DFT results

* Cd6S2Se3Te in P31m, neutral antisite sulfur on the selenium sublattice, supercell size: 36 atoms: BLYP+D3 calculated max. energy gap near EF 0.837 eV, calculated energy gap between occupied and unoccupied states 0.837 eV
* MgFe2 intermetallic in P63/mmc, neutral vacant iron site (site 2 of 2), supercell of 36 atoms, under magnesium-rich conditions: SCAN+rVV10 (remark: doubtful: it includes the strain energy of another functional's geometry) ΔEf 1.65 eV
* InZnBr3 in P1, Hg substituting for Zn (site 1 of 2), 1 in 6: r²SCAN (remark: doubtful: it includes the strain energy of another functional's geometry) substitutional energy 1.60 eV
* Al2CuAsSe2 in I-4m2, (1 0 0)-oriented surface, 7.9 Å thick layer: vdW-DF2 VBM depth below vacuum 4.60 eV
* barium zinc nickel oxide (Ba3Zn2NiO6) in C2: rigid-ion Morse (force field) modulus of rigidity (Hill average) 28.81 GPa, Hill-averaged Young's modulus 76.74 GPa, maximum phonon frequency at Γ (simulation cell) 712.7 cm^-1, mixing enthalpy with respect to P3121 BaZnO2 and P3121 BaNiO2 -0.025 meV/atom, Hill-averaged Poisson ratio 0.332, isotropic aggregate VP 4.506 km/s
* Pd2NiAu intermetallic in R-3m, (11-20)-oriented surface, 4.1 Å thick layer: AM05 calculated E_gap 0.00 eV
* IrAsTe in Pmn21, neutral antisite iridium on the tellurium sublattice, supercell size: 24 atoms: GGA-PBEsol (remark: doubtful: the moment doesn't fit the electron count, so bands are partly filled on this k-mesh) M_tot per cell 0.754 μ_B, largest atomic spin magnetic moment 0.254 μ_B
* Be4Cd11GaSe16 in I-42m: HSE calculated max. energy gap near EF 1.793 eV, calculated energy gap between occupied and unoccupied states 0.000 eV
* MgAuSb in I-4m2, Te substituting for Sb, under -2% of biaxial strain in the (001) plane, 1 in 8: HSE density of states within about 0.4 eV of the Fermi energy 0.167 states/eV per atom
* AlGa2P2Sb in Cm: HSE a-axis lattice constant 13.31 Å, unit cell dimension b 4.019 Å, unit cell dimension c 5.677 Å, crystallographic density Dx 4.228 g/cm3, average nearest-neighbor distance 2.408 Å, β (conventional cell) 115.1 °
* BaIrAl2In2 intermetallic in Pmc21: GGA-PBEsol isotropic aggregate VP 3.866 km/s, polycrystalline transverse sound velocity 2.230 km/s, Debye temperature from elastic constants 259.7 K
* La3CoAl3Sn2 intermetallic in P31m, neutral vacant lanthanum site, supercell size: 27 atoms: SG4 density of states within about 0.4 eV of the Fermi energy 0.585 states/eV per atom